Computed values

We ran r2SCAN+rVV10 on the reaction O-WF5* + BEt3 → O-WEtF4* + BEt2F (ligand swap with a co-reactant; following O-H* + WF6 → O-WF5* + HF; the grafted W is bonded to one O of the surface) on α-cristobalite SiO₂(101) with single silanols (one OH per surface Si) at 4.9 per nm² (1.63 nm² slab cell) and found that its TS distance between the W and C atoms that become bonded is 2.60 Å, its TS distance between the B and F atoms that become bonded is 1.57 Å, its TS bond length of the C–B bond that is cleaved is 1.77 Å, its TS bond length of the W–F bond that is cleaved is 2.01 Å and its ν_i(TS), lower bound is 34 cm-1.
We ran DFT (PBEsol) on germanium replacing silicon neighboring a missing silicon atom in cubic nickel silicide (NiSi₂) in #225 (in the most stable geometry along its diffusion pathway) (remark: not checked against measurements) and found that its lowest principal elastic dipole moment (positive sign: defect expands the lattice) is -8.6 eV, its P_2, elastic dipole tensor eigenvalue with P_1 ≤ P_2 ≤ P_3 (positive for expansion) is -8.2 eV and its P_1 (elastic dipole principal values ordered P_1 ≥ P_2 ≥ P_3, positive for dilatation of the crystal) is -6.6 eV.